Sn3N4 in I-43d
functional: SevenNet-0+D3(BJ) (machine-learned potential)
ΔH<sub>f</sub>: 0.12 eV/atom

Zr<sub>3</sub>V<sub>2</sub>N<sub>5</sub> in Immm
functional: DFT (r2SCAN)
ΔH<sub>f</sub>: -1.67 eV/atom

PtCu5Al2 in R-3m
functional: DFT (r2SCAN)
ΔH<sub>f</sub>: -0.30 eV/atom

Pt3TeO6 in R3
functional: DFT (PBE)
remark: doubtful: it includes the strain energy of another functional's geometry
ΔH<sub>f</sub>: -0.15 eV/atom

PbGeCl2I2 in R-3m
functional: rev-vdW-DF2
ΔH<sub>f</sub>: -0.87 eV/atom

HgSnAsBi in R3m
functional: DFT (LDA)
ΔH<sub>f</sub>: 0.17 eV/atom

silicon carbide (SiC) in P6<sub>3</sub>/mmc
functional: WC
remark: doubtful: it includes the strain energy of another functional's geometry
ΔH<sub>f</sub>: 0.49 eV/atom
experiment: SiC (cubic, F-43m): formation enthalpy = -65 kJ/mol

ordered NaMg<sub>0.5</sub>Hg<sub>0.5</sub> in P6<sub>3</sub>/mmc
functional: vdW-DF-cx
ΔH<sub>f</sub>: -0.19 eV/atom

Cd<sub>3</sub>HgS<sub>3</sub>Se in Pm
functional: PBE+D3
ΔH<sub>f</sub>: -0.62 eV/atom

InBSi in P6<sub>3</sub>/mmc
functional: DFT (PBE)
ΔH<sub>f</sub>: 0.32 eV/atom

TiZr<sub>2</sub>NbSi<sub>4</sub> in Pmmm
functional: DFT (LDA)
remark: doubtful: it includes the strain energy of another functional's geometry
ΔH<sub>f</sub>: -0.54 eV/atom

InBPSb in R3m
functional: rev-vdW-DF2
ΔH<sub>f</sub>: -0.03 eV/atom

CuCdInO<sub>3</sub> in P3m1
functional: MACE-MPA-0 (machine-learned potential)
ΔH<sub>f</sub>: -1.03 eV/atom

YSc<sub>2</sub>In<sub>2</sub>N<sub>5</sub> in Cmcm
functional: DFT (PBE)
ΔH<sub>f</sub>: -0.92 eV/atom

KSn<sub>2</sub> in Fd-3m
functional: DFT (PBEsol)
remark: doubtful
ΔH<sub>f</sub>: -0.23 eV/atom

TiIr3O8 in P2/m
functional: SevenNet-0 (machine-learned potential)
ΔH<sub>f</sub>: -1.33 eV/atom

NbW<sub>2</sub>GeSi<sub>5</sub> in Cm
functional: SCAN
remark: doubtful: it includes the strain energy of another functional's geometry
ΔH<sub>f</sub>: -0.28 eV/atom

Bi<sub>2</sub>Mn<sub>2</sub>Fe<sub>2</sub>O<sub>9</sub> in P2<sub>1</sub>/c
functional: PBE+U
ΔH<sub>f</sub>: -1.78 eV/atom

Li<sub>2</sub>CaTa<sub>2</sub>O<sub>7</sub> in I4/mmm
functional: DFT (PBEsol)
ΔH<sub>f</sub>: -2.86 eV/atom

MoWO5 in I4mm
functional: DFT (r2SCAN)
remark: doubtful: it includes the strain energy of another functional's geometry
ΔH<sub>f</sub>: -1.98 eV/atom

WCoCu in P3<sub>1</sub>12
functional: DFT (LDA)
ΔH<sub>f</sub>: 0.19 eV/atom

L12 MnPd3 in Pm-3m
functional: DFT (r2SCAN)
ΔH<sub>f</sub>: -0.37 eV/atom

Cd<sub>4</sub>Pd<sub>3</sub>AuPb<sub>4</sub> in C222
functional: DFT (PBE)
remark: doubtful: it includes the strain energy of another functional's geometry
ΔH<sub>f</sub>: -0.17 eV/atom

Hf<sub>3</sub>ZrS<sub>6</sub>Se<sub>2</sub> in Pm
functional: r²SCAN+rVV10
remark: doubtful: it includes the strain energy of another functional's geometry
ΔH<sub>f</sub>: -1.79 eV/atom